[PET-OMat-S (machine-learned potential)] In3GaAl4N8 (Cm), neutral N vacancy (site 2 of 8), 32-atom cell, from the pure elements: defect formation enthalpy ΔHf = 3.1 eV
[r2SCAN+D3(BJ)] ZnTa2N4 (Fd-3m, no. 227), neutral nitrogen vacancy defect, 28-atom simulation cell, with respect to the elemental phases: defect formation enthalpy ΔHf = 3.2 eV